First-principles data

- cubic Co4N (Pm-3m), spins ferromagnetic: DFT-PBEsol energy of formation 0.0 eV/atom
- trigonal MgB2F8 (P-3m1): r²SCAN+D3(BJ) (remark: doubtful: it includes the strain energy of another functional's geometry) energy of formation -3.3 eV/atom
- rhombohedral SrBaPI (R3m): PET-OMAD-S (machine-learned potential) energy of formation -1.5 eV/atom
- NaBaCeSbO6 (F-43m): SCAN (remark: doubtful: it includes the strain energy of another functional's geometry) energy of formation -2.7 eV/atom
- ScAlO3 (R-3c): DFT (LDA) energy of formation -3.6 eV/atom
- orthorhombic Sn2TiKO6 (Amm2): DFT-PBEsol energy of formation -1.9 eV/atom
- willemite-II Si3N4 (I-43d): DFT (LDA) (remark: doubtful: it includes the strain energy of another functional's geometry) energy of formation -1.4 eV/atom; vs experiment: Si3N4 (phase not stated): formation enthalpy = -787.8 kJ/mol (298.15 K)
- tetragonal InLiCs2I6 (P4/mmm): DFT-PBE energy of formation -1.2 eV/atom